Computed values

* Pd2BiAs [R-3m]: r2SCAN meta-GGA states at Fermi level with spin-orbit coupling 0.47 per eV per atom
* ScAuZn2 [F-43m]: r2SCAN meta-GGA states at Fermi level with spin-orbit coupling 0.43 per eV per atom
* ScPt2 [Pnma]: r2SCAN meta-GGA states at Fermi level with spin-orbit coupling 0.35 per eV per atom, cohesive energy with spin-orbit coupling 5.91 eV/atom
* K3DyOs2O9 [P-3m1]: r2SCAN meta-GGA (remark: 4f levels left out) states at Fermi level with spin-orbit coupling 0.24 per eV per atom
* Pb6As2PI3 [C2/m]: r²SCAN+rVV10 states at Fermi level with spin-orbit coupling 0.06 per eV per atom
* Ca2Pt4InSi3 [P-4m2]: r2SCAN meta-GGA states at Fermi level with spin-orbit coupling 0.46 per eV per atom
* SrCaPdAu [F-43m]: r2SCAN meta-GGA states at Fermi level with spin-orbit coupling 0.55 per eV per atom
* MnTi3Te6 [R-3]: r2SCAN meta-GGA states at Fermi level with spin-orbit coupling 0.48 per eV per atom